First-principles data

At the HSE06 level, Au3Cu2 [P-3m1] shows a computed E_gap of 0.0 eV.